Computed values

1. Cs1 Na1 S2 Zn1, (001)-oriented slab, about 8 Å thick (on the ordered crystal's own axes), with Te for the outermost S: PBEsol+D3(BJ) theoretical direct band gap 1.885 eV
2. silver metaborate (C2/c): HSE12 theoretical direct band gap 3.727 eV
3. Bi1 Cd1 Cl6 K1 (11-20) surface (P312), 3.5 Å film: HSE12s theoretical direct band gap 3.908 eV
4. actinium oxychloride (100) surface (P4/nmm), 10.5 Å film: DFT-HSE06 theoretical direct band gap 5.137 eV